Computed values

Crystal, Space group, Case, Theory, Remark, Result
gaseous [V(OEt)4]2, -, -, PBE0-D3(BJ), a ground state's spin is unsure, energy of the broken-symmetry singlet relative to the triplet 0.4 kJ/mol
YAl3N4, Cm, "interstitial boron atom, alloy with ordered site occupancies", r²SCAN, the guest may have taken a host atom's site, "distance from the B atom to its nearest neighbour, N (charge +3) 1.59 Å"
α-quartz SiO2, P3221, "Al on Si's site next to C on Si's site, charge 0, spin 1/2, about C1 symmetry, nucleus: O with 2 Si at 1.61 to 1.62 Å, 2.53 Å from the atom with the most spin", HSE, -, isotropic ¹⁷O hyperfine coupling a -14.8 MHz; axial ¹⁷O hyperfine coupling b (A∥ = a + 2b) -7.96 MHz; quadrupole coupling eQVzz/h of ¹⁷O -5.02 MHz; field-gradient asymmetry η 0.18; net spin on the atom (in its Voronoi cell) 0.041 electrons; net s spin on the atom (in its PAW sphere) 0.002 electrons
gaseous 4-MeC6H4NH2⁺, -, "doublet, cation of: 4-methylaniline", ωB97X-D3(BJ), -, lowest Hirshfeld spin population on one C atom that bears no H 0.13; highest Hirshfeld spin population on one C atom that bears no H 0.27; lowest Hirshfeld spin population on one CH group -0.01; highest Hirshfeld spin population on one CH group 0.15; Hirshfeld spin population on the CH3 group 0.07